Calculations on ordered Al0.2Sc0.4In0.4N in R3m with DFT (PBE) yield an average volume per atom of 12 Å³ per atom.
Calculations on GeSiCSn in P3m1 with r2SCAN meta-GGA yield an average volume per atom of 18 Å³ per atom.
With DFT (PBE), we obtain for MnCoNi6 in P4/mmm an average volume per atom of 11 Å³ per atom.
Calculations on Ti6ZnSn in P-6m2 with PET-OMAD-S (machine-learned potential) yield an average volume per atom of 17 Å³ per atom.